Relaxed structures from a DFT study of a Si vacancy near the interface of Si3N4 on Si(001)

They can include metastable forms and reference structures, such as a clean host or a free molecule. Learned potentials proposed many of the starting structures, and made any amorphous part.

A periodic cell (H36N144Si325), relaxed in HSE06:
505
Lattice="11.5491 11.5491 0 -11.5491 11.5491 0 0.5542 0.4135 28.1478" pbc="T T T"
Si -4.987 8.943 0.049
Si 6.555 8.941 0.028
N -4.679 15.081 0.032
N 6.869 15.08 0.038
N -0.136 5.012 0.118
N -4.996 10.629 0.137
N 6.543 10.628 0.115
N -0.138 16.557 0.108
H 0.099 5.984 0.275
H 0.089 17.532 0.253
N -7.504 15.496 0.469
N 4.044 15.49 0.468
N -7.395 11.773 0.591
N 4.154 11.764 0.571
Si -1.836 12.001 0.804
Si 9.705 11.995 0.805
Si -1.622 4.553 0.99
Si -1.825 8.47 0.966
Si -1.623 16.098 0.984
Si -1.839 20.014 0.964
Si 2.49 15.011 1.146
Si 2.493 3.465 1.15
Si 2.547 11.517 1.237
Si 5.644 15.348 1.217
Si -5.902 15.351 1.213
Si -9.004 11.518 1.25
Si 2.823 7.722 1.35
Si -5.906 11.409 1.424
Si 5.641 11.406 1.408
Si 2.824 19.272 1.353
Si -6.333 7.832 1.567
Si 5.216 7.83 1.557
Si -1.583 2.363 2.218
Si -1.58 13.914 2.219
Si 2.131 17.207 2.348
Si 2.134 5.658 2.35
Si -1.769 6.391 2.378
Si -1.776 17.936 2.374
Si -5.657 5.804 2.514
Si -1.909 10.202 2.485
Si 9.631 10.198 2.485
Si -5.657 17.354 2.51
Si -9.382 9.636 2.592
Si 2.17 9.638 2.586
Si -5.554 13.466 2.576
Si 5.993 13.461 2.573
Si -9.275 13.358 2.71
Si 2.273 13.353 2.705
Si -5.827 9.675 2.945
Si 5.72 9.677 2.933
Si 0.194 6.053 3.701
Si -3.511 13.711 3.723
Si 8.037 13.708 3.721
Si 0.189 17.603 3.697
Si 0.206 2.151 3.785
Si -3.667 6.049 3.771
Si 0.106 9.882 3.771
Si 0.207 13.7 3.785
Si -3.671 17.597 3.771
Si 0.099 21.427 3.772
Si 3.975 5.77 3.889
Si 3.972 17.315 3.887
Si -3.714 9.845 3.958
Si 7.827 9.847 3.958
Si -7.396 13.479 4.06
Si 4.151 13.477 4.056
Si -7.704 9.733 4.232
Si 3.847 9.734 4.227
Si -3.615 4.077 5.112
Si 0.189 4.109 5.11
Si 0.182 7.922 5.141
Si -3.614 15.628 5.116
Si 0.188 15.66 5.107
Si 0.166 19.468 5.143
Si 0.17 0.227 5.187
Si -3.683 7.88 5.243
Si 7.852 7.881 5.24
Si -3.649 11.821 5.221
Si 0.171 11.778 5.191
Si 7.898 11.821 5.224
Si 3.958 7.697 5.321
Si -7.493 15.477 5.303
Si 4.052 15.473 5.302
Si 3.955 19.241 5.317
Si -7.538 11.671 5.498
Si 4.012 11.673 5.496
Si -1.717 4.06 6.51
Si -1.721 7.846 6.549
Si -1.713 15.613 6.511
Si 2.071 4.033 6.56
Si -5.61 7.831 6.592
Si 2.032 7.844 6.617
Si 5.937 7.836 6.604
Si -1.735 11.736 6.591
Si 9.817 11.735 6.592
Si -5.52 15.584 6.56
Si 2.067 15.58 6.561
Si 6.027 15.578 6.556
Si -1.745 19.396 6.551
Si 2.024 19.388 6.608
Si -5.527 11.735 6.681
Si 6.02 11.737 6.684
Si -9.534 11.751 6.683
Si 2.018 11.756 6.685
Si -1.734 2.158 7.909
Si -1.716 5.938 7.943
Si -1.728 9.768 7.923
Si 9.806 9.768 7.925
Si -1.726 13.709 7.907
Si -1.742 17.49 7.949
Si 2.044 2.154 7.978
Si -5.569 5.927 7.954
Si 2.07 5.928 7.965
Si -9.482 9.762 7.962
Si -5.568 9.75 7.959
Si 2.077 9.773 7.968
Si 5.98 9.76 7.971
Si -5.562 13.698 7.973
Si 2.046 13.706 7.986
Si 5.984 13.698 7.98
Si -5.572 17.479 7.967
Si 2.055 17.477 7.96
Si 0.141 2.16 9.335
Si -3.648 5.944 9.306
Si 4.023 5.957 9.294
Si -3.642 9.726 9.305
Si -7.525 9.767 9.28
Si 0.169 9.754 9.332
Si 4.027 9.78 9.298
Si 7.901 9.751 9.324
Si -7.532 13.706 9.28
Si -3.626 13.717 9.303
Si 0.142 13.706 9.346
Si 4.016 13.705 9.294
Si 7.917 13.705 9.314
Si -3.663 17.489 9.338
Si 0.163 17.483 9.341
Si 4.017 17.497 9.274
Si 0.156 21.279 9.324
Si 0.186 5.914 9.351
Si -3.614 11.727 10.538
Si -7.528 11.727 10.56
Si 0.18 11.73 10.616
Si 4.026 11.737 10.594
Si 7.897 11.739 10.598
Si 11.685 11.715 10.57
Si -3.652 4.069 10.717
Si 4.01 4.059 10.682
Si -3.658 7.821 10.723
Si 0.191 7.83 10.717
Si 7.894 7.843 10.726
Si 4.031 7.86 10.692
Si 0.164 15.612 10.747
Si 4.008 15.619 10.681
Si 0.175 19.372 10.748
Si 4.02 19.389 10.674
Si 0.211 4.039 10.771
Si -3.693 15.599 10.752
Si -5.548 11.75 11.827
Si -9.483 11.736 11.869
Si -1.742 11.669 11.946
Si 5.96 11.778 11.921
Si 9.804 11.672 11.959
Si 2.111 11.762 11.953
Si 5.927 15.637 12.044
Si -1.727 4.061 12.087
Si 2.167 4.071 12.142
Si -5.623 7.821 12.064
Si -1.731 7.768 12.085
Si 2.118 7.835 12.088
Si 5.952 7.845 12.072
Si -5.668 15.621 12.098
Si -1.756 15.624 12.101
Si 2.116 15.64 12.092
Si -1.748 19.337 12.122
Si 2.131 19.387 12.101
Si -5.572 9.874 13.204
Si -1.718 9.747 13.322
Si 2.103 9.859 13.314
Si 5.996 9.88 13.277
Si -9.378 13.563 13.326
Si -5.705 13.571 13.293
Si -1.744 13.599 13.261
Si 9.826 13.601 13.27
Si 2.152 13.666 13.347
Si 5.9 13.68 13.318
Si 2.108 21.427 13.279
Si 9.822 9.773 13.364
Si 5.824 5.97 13.54
Si 5.894 17.483 13.543
Si -1.707 5.907 13.583
Si 2.218 5.981 13.585
Si -1.769 17.463 13.617
Si 2.133 17.505 13.586
Si -7.472 10.386 14.462
Si -3.724 13.577 14.499
Si 7.876 13.553 14.537
Si 0.212 2.03 14.585
Si -3.68 9.662 14.6
Si 4.065 10.069 14.574
Si 0.179 13.579 14.586
Si 7.886 9.744 14.686
Si 0.185 9.769 14.696
Si -7.527 12.929 14.701
Si 0.215 21.361 14.696
Si 4.032 13.801 14.784
Si -3.712 5.813 14.885
Si -3.797 17.387 14.913
Si 0.269 5.931 14.959
Si 0.211 17.494 14.989
Si 4.043 5.901 15.122
Si 4.026 17.624 15.069
Si -3.59 11.661 15.788
Si 4.123 8.215 15.891
Si -7.426 8.503 15.912
Si 0.136 11.719 15.995
Si 7.93 11.719 15.955
Si 11.802 11.752 16.019
Si 0.196 3.805 16.089
Si -3.722 7.825 16.106
Si 7.771 7.862 16.149
Si 4.047 11.881 16.111
Si -3.8 15.25 16.094
Si 0.135 15.346 16.093
Si 7.874 15.276 16.079
Si 0.312 7.975 16.236
Si 0.315 19.57 16.235
Si 3.992 15.427 16.557
Si -7.753 13.716 16.976
H -1.936 9.805 17.111
H 9.624 9.822 17.128
Si -1.731 3.167 17.282
Si -1.783 8.319 17.304
Si -1.82 12.215 17.271
Si 9.808 12.244 17.294
Si -1.809 14.692 17.267
Si -1.792 19.878 17.285
Si -5.601 8.453 17.381
Si 5.875 8.53 17.43
Si 2.394 8.669 17.366
Si 6.065 11.71 17.38
Si 2.028 11.791 17.395
Si 2.38 20.312 17.398
Si -4.896 11.53 17.647
Si -9.448 11.931 17.566
Si 6.168 14.774 17.642
Si -5.398 14.458 17.714
Si 1.797 14.869 17.717
Si 1.683 3.152 17.811
N 6.073 10.134 18.15
N -5.337 10.013 18.206
N 2.131 10.243 18.239
N -9.372 10.319 18.293
N 2.783 7.411 18.521
N 6.289 13.112 18.456
N 1.639 13.197 18.466
N 2.785 19.015 18.506
N 1.314 1.573 18.617
N -5.918 7.32 18.647
N -4.966 12.885 18.636
H -5.202 6.605 18.74
N 5.637 7.373 18.713
N -1.751 3.999 18.88
H 6.43 6.767 18.877
H 0.05 7.184 18.866
H 6.808 10.078 18.862
N -1.773 15.494 18.875
N -4.94 15.698 18.928
N 6.647 15.886 18.947
N 1.318 16.076 18.931
H 0.055 18.771 18.863
N 1.322 4.451 18.97
H -5.303 9.887 19.217
N 4.009 5.041 19.416
Si 4.18 6.78 19.374
N -0.398 9.878 19.426
Si -1.592 11.144 19.408
Si 9.926 11.16 19.441
N 4.004 16.644 19.424
Si 4.166 18.375 19.374
N -0.397 21.458 19.44
Si 1.373 7.324 19.508
Si 1.376 18.909 19.507
Si -1.721 8.719 19.623
Si -1.703 20.264 19.595
Si -3.326 4.068 19.682
Si -3.347 15.558 19.687
Si -0.233 15.777 19.747
Si -0.24 4.225 19.793
Si 1.271 10.139 19.769
Si 1.261 21.727 19.805
Si 0.809 12.918 20.033
N 8.747 10.045 20.082
Si 0.625 1.322 20.196
Si 2.468 4.866 20.25
N -2.759 10.095 20.158
N -0.855 12.429 20.191
Si 6.413 13.249 20.215
Si -6.214 15.756 20.167
Si 5.358 15.844 20.179
Si 2.458 16.446 20.252
Si -5.048 13.175 20.363
H -1.474 13.202 20.401
N 1.657 8.718 20.525
N 10.55 12.332 20.468
N 1.664 20.295 20.528
N 7.81 14.189 20.639
N 0.422 2.907 20.722
H 9.924 13.086 20.733
N -6.44 14.149 20.689
N -3.701 14.162 20.71
N 5.092 14.252 20.696
N 0.515 14.472 20.655
N 1.748 6.314 20.787
N 1.61 11.53 20.787
N 1.756 17.901 20.786
H -7.559 10.221 20.93
H 4.009 10.237 20.879
N -9.995 11.526 20.882
N -2.26 7.768 20.99
H 6.137 8.681 21.028
N -2.235 19.31 20.97
N -3.167 5.064 21.093
N -3.166 16.601 21.068
N 4.163 7.121 21.162
N -0.602 16.611 21.249
N 4.173 18.73 21.161
N -0.61 5.084 21.288
H -5.49 8.469 21.35
Si 2.591 7.695 21.507
N 5.998 12.12 21.503
Si 2.589 19.282 21.517
H -5.018 5.76 21.59
Si -3.194 9.218 21.604
Si 8.362 9.214 21.578
N -5.523 12.08 21.612
N -5.782 16.57 21.633
H -5.022 17.233 21.561
Si -1.961 6.162 21.694
N -4.93 9.237 21.717
N 6.636 9.233 21.722
N 5.773 16.644 21.653
Si -1.953 17.704 21.666
N 3.084 4.341 21.801
N 3.082 15.934 21.802
N -7.561 10.4 21.932
N 4.002 10.402 21.885
Si -0.284 15.043 22.043
Si -3.226 15.171 22.031
Si 8.274 15.163 22.016
Si -0.328 3.525 22.095
Si 4.29 5.66 22.189
Si 2.66 11.474 22.218
Si -6.679 13.309 22.195
Si 4.887 13.341 22.155
Si 4.281 17.25 22.2
Si 5.713 10.58 22.286
Si -8.912 11.465 22.273
N -1.793 2.811 22.415
Si -5.852 10.549 22.356
N -8.389 13.11 22.4
N 3.173 13.126 22.356
N -1.746 14.352 22.408
H 0.047 8.732 22.471
H 0.053 20.297 22.475
Si 2.49 3.099 22.849
H -0.531 11.567 22.812
H 11.017 11.583 22.817
Si 2.512 14.659 22.829
N -0.244 7.951 23.044
N -0.236 19.509 23.039
N 2.413 8.068 23.093
N 2.417 19.629 23.109
N 0.808 3.057 23.246
N -2.577 9.545 23.234
N 8.979 9.547 23.21
N 0.833 14.599 23.216
N -2.277 6.429 23.424
N -2.266 17.971 23.403
N -3.543 15.366 23.73
N 7.966 15.374 23.73
Si -1.729 8.089 23.83
N -9.457 10.834 23.839
N 2.092 10.839 23.787
N -0.66 11.533 23.82
N 10.889 11.536 23.826
N -6.113 13.569 23.84
N 5.44 13.573 23.815
Si -1.728 19.639 23.812
N 4.231 5.923 23.897
Si 1.11 7.421 23.924
N -3.323 12.497 23.883
N 8.221 12.5 23.869
Si -2.432 13.965 23.921
Si 9.084 13.98 23.93
N 4.225 17.496 23.908
Si 1.109 18.973 23.926
N 6.062 10.816 23.998
N 1.369 5.782 24.105
N -5.492 10.803 24.054
N 1.37 17.333 24.093
H 4.433 7.926 24.228
Si -2.319 11.081 24.194
Si 9.229 11.084 24.178
Si 2.665 9.248 24.289
H 4.417 19.456 24.296
Si 2.662 20.792 24.327
N 3.08 3.517 24.383
Si 6.586 12.423 24.446
N 3.093 15.074 24.366
Si -3.163 5.339 24.494
Si -4.96 12.42 24.469
H 0.616 16.822 24.54
Si -3.143 16.885 24.488
H 0.618 5.274 24.562
Si 2.839 5.193 24.747
N -7.255 8.824 24.714
N 4.297 8.826 24.676
Si 2.837 16.745 24.744
Si 0.806 11.544 24.769
Si 0.447 14.296 24.84
Si 0.791 23.091 24.792
Si 0.426 2.745 24.864
N -4.511 6.308 24.902
N -4.503 17.838 24.895
Si 5.496 5.63 25.015
Si 5.492 17.19 25.021
N -1.283 2.529 25.088
N -1.258 14.067 25.084
Si -7.089 14.333 25.085
Si 4.471 14.337 25.068
N 1.402 8.442 25.303
Si -5.996 9.756 25.333
Si 5.557 9.766 25.28
N 1.396 19.977 25.319
N 1.306 13.035 25.528
N -1.456 19.95 25.539
N 1.285 1.485 25.553
N -1.45 8.405 25.551
N 8.799 10.83 25.849
N -6.319 15.683 25.795
N 5.234 15.687 25.788
N 0.394 4.087 25.924
N -2.745 10.832 25.866
N 0.411 15.635 25.904
N -2.432 4.908 26.023
N -2.414 16.451 26.018
N 0.35 10.719 26.142
Si 0.117 9.044 26.249
N -4.976 12.55 26.21
N 6.575 12.549 26.188
N 0.336 22.259 26.158
Si -1.249 3.739 26.267
N -4.571 8.834 26.305
N 6.979 8.832 26.279
Si 8.815 9.221 26.347
N -7.627 13.266 26.327
N 3.932 13.273 26.314
Si -1.229 15.282 26.258
Si 0.106 20.584 26.257
Si 6.766 7.068 26.444
Si -2.728 9.222 26.363
N 2.816 5.333 26.49
Si -4.786 7.07 26.462
N 4.75 10.569 26.517
N 2.818 16.88 26.485
N 5.189 6.514 26.557
N -6.802 10.565 26.563
N 5.186 18.062 26.57
Si 2.315 13.262 26.941
H -7.525 10.037 27.029
H 4.031 10.031 26.978
Si -3.55 11.931 27.049
Si 7.998 11.928 27.032
Si -6.513 12.174 27.021
Si 5.04 12.17 27
Si -9.243 13.26 26.956
Si 4.441 5.06 27.071
Si 4.442 16.603 27.071
Si 1.424 4.569 27.173
Si 1.427 16.116 27.165
H -1.322 3.252 27.645
H -1.288 14.802 27.64
Si -2.965 5.09 27.694
N -3.771 6.582 27.712
Si -2.961 16.636 27.685
N -3.766 18.13 27.696
Si 0.449 11.076 27.821
Si 0.444 22.615 27.835
N 2.071 3.179 27.948
N -2.515 12.869 27.912
N 9.031 12.858 27.907
N 2.073 14.726 27.939
N 0.052 9.254 28.015
N -9.519 11.879 28.011
N 2.035 11.884 27.997
N 0.047 20.789 28.024
H -3.174 7.316 28.082
H 2.997 8.319 28.068
N -2.706 8.992 28.069
N 8.838 8.994 28.055
H -3.785 14.528 28.129
H 7.761 14.527 28.129
H -3.173 18.864 28.069
H 3.001 19.873 28.071
